Simulation summary

[transition-state theory on optB88-vdW//r2SCAN+rVV10 (no better than guessing on published processes)] TiN(100) (bare) versus OH-terminated a-SiO2 at 4.1 per nm², initial uptake of (2,4-dimethylpentadienyl)(ethylcyclopentadienyl)ruthenium after the inhibitor acetylacetone (enol) (100 Pa; a layer with a one-molecule gap in each cell wherever it stays), under 10 Pa of precursor (remark: r2SCAN+rVV10 missed its lab check on sticking probabilities; first steps on ideal surfaces, not a film's selectivity; one patch of a glass that a learned potential made; the slab has a lower form; this approach missed its lab check on selectivity; uptake on SiO2 is rough; uptake on TiN(100) may be too low): log₁₀ of the uptake selectivity ratio, TiN(100) over SiO2, at 250 °C = -42.9, log₁₀ of the uptake selectivity ratio, TiN(100) over SiO2, at 350 °C = -37.0